Simulation summary

[r2SCAN+rVV10] HoSmRb2Se4 (P2/m): density of states effective mass for electrons = 1.1 m₀, effective density of states in the conduction band at 300 K = 2.9e+19 cm^-3, energy separation to the next conduction band = 0.02 eV, effective mass (holes) = 0.71 m₀, hole DOS effective mass = 1.4 m₀, valence band effective density of states N_v at 300 K = 4.2e+19 cm^-3
[r2SCAN+rVV10] C3H7N5O6 (P-1): density of states effective mass for electrons = 3.6 m₀, effective density of states in the conduction band at 300 K = 1.7e+20 cm^-3, energy separation to the next conduction band = 0.06 eV, effective mass (holes) = 8.6 m₀, hole DOS effective mass = 8.1 m₀, valence band effective density of states N_v at 300 K = 5.8e+20 cm^-3
[r2SCAN+U] Mn(HF2)2 (Fddd): density of states effective mass for electrons = 0.53 m₀, effective density of states in the conduction band at 300 K = 9.8e+18 cm^-3, energy of the next same-spin conduction band above the lowest conduction band = 0.76 eV, effective mass (holes) = 3.7 m₀, hole DOS effective mass = 4.6 m₀, valence band effective density of states N_v at 300 K = 2.4e+20 cm^-3
[r2SCAN+rVV10] HoPr2Na3Se6 (C2/m): density of states effective mass for electrons = 1.3 m₀, effective density of states in the conduction band at 300 K = 3.6e+19 cm^-3, energy separation to the next conduction band = 0.34 eV, effective mass (holes) = 1.1 m₀, hole DOS effective mass = 2.7 m₀, valence band effective density of states N_v at 300 K = 1.1e+20 cm^-3